Computed values

Hf on Mo's site beside an adatom of H in free-standing monolayer 2H-MoTe2
functional: HSE06
remark: the same atoms are lower as another defect; such sites, shapes and spins missed their lab check
atomic charge of Hf by Bader partitioning, total charge 0: 1.66 e
distance from H to the nearest Te atom, charge state q = 0: 1.85 Å
atomic charge of H by Bader partitioning, total charge 0: -0.27 e
M_tot (spin only, q = -1): 0.0 Bohr magnetons
distance from Hf to the nearest H atom, charge state q = -1: 1.97 Å
atomic charge of Hf by Bader partitioning, total charge -1: 1.65 e

surface-fluorinated monoclinic HfO2(-111) (F coverage: 18.3 atoms/nm²), top Hf atom (originally bonded to 6 F; already out on the surface, 6.3 Å from its lattice site) carrying 1 NH2 (the surface has 1 F fewer), in a rebuilt form of the surface, 1.31 nm² cell
functional: r²SCAN+rVV10
remark: the surface has many rebuilt forms, and lower ones may exist; the surface is metastable, as it has a lower form
q_Bader(Hf): 2.82 e
total Bader charge of the ligands: -0.57 e
Hf atom outward displacement: 0.02 Å
shortest Hf–surface bond length: 2.18 Å
number of bonds still linking the Hf atom to the surface: 2